DFT results

At the r2SCAN meta-GGA level, MnPd6Al (No. 123) shows an absorption of a small sphere in water (400 to 700 nm) of 15 μm²/μm³ and an absorption of a small sphere in water (700 to 1350 nm) of 5.3 μm²/μm³. According to r2SCAN meta-GGA, Ta2CoAl3 (No. 194) has a log moment slope with log volume of 2.96 and a hydrostatic bulk modulus of 179 GPa. According to r²SCAN+U, Fe2O(SO4)2 (C2/m) has a bulk over shear modulus of 1.60, a longitudinal sound speed of 5.53 km/s, a transverse sound speed of 3.23 km/s, a mean sound speed of 3.59 km/s, a Debye temperature of 467 K and a minimum lattice thermal conductivity of 1.3 W/(m K). According to r²SCAN+rVV10, AuGeBi (No. 5) has a theoretical band gap with spin-orbit coupling of 0.00 eV. According to r2SCAN meta-GGA, La2YGaC (No. 123) has a plasma frequency of 1.64 eV, a rms Fermi velocity of 2.58 ×10⁵ m/s, a resistivity times mean free path of 51.9 ×10⁻¹⁶ Ω m², a lowest plasma frequency of 1.53 eV, a highest plasma frequency of 1.70 eV and a resistivity times mean free path along best axis of 50.4 ×10⁻¹⁶ Ω m². According to r2SCAN meta-GGA, MnRh6Al5 (No. 65) has a nearest neighbours (Rh–Al) of 2.56 Å and a nearest neighbours (Mn–Rh) of 2.61 Å. According to r2SCAN meta-GGA, LaY2Mg (No. 99) has a volume of 32.4 Å³/atom. According to r2SCAN meta-GGA, Y2ZnPdO6 (No. 14) has an energy of formation of -2.45 eV/atom. At the r2SCAN meta-GGA level, Sc9S2 (No. 36) shows an electrons per atom (filled shells, Sc 3d) of 1.9, a band centre from the Fermi level (filled shells, Sc 3d) of -0.98 eV, an electrons per atom (filled shells, S 3p) of 4.8 and a band centre from the Fermi level (filled shells, S 3p) of -5.28 eV. According to r²SCAN+U, RbNa2PuI6 (No. 146) has a magnetisation of 0.13 T. At the r²SCAN+rVV10 level, C19H13N (No. 2) shows a hole mass (at 5° from a) of 1.1 m_e, a hole mass (at 7° from the normal to the ab plane) of 7.9 m_e and a hole mass (at 6° from b) of 21 m_e. At the r2SCAN meta-GGA level, Hf3Ni2CuAl3 (No. 189) shows a field gradient Vzz (Hf) of 13.8 ×10²¹ V/m², a field gradient's asymmetry (Hf) of 0.97, a quadrupole coupling size (Hf) of 1122 MHz, a highest NQR line (Hf) of 216 MHz, a field gradient Vzz (Ni) of 2.45 ×10²¹ V/m² and a field gradient's asymmetry (Ni) of 0.00.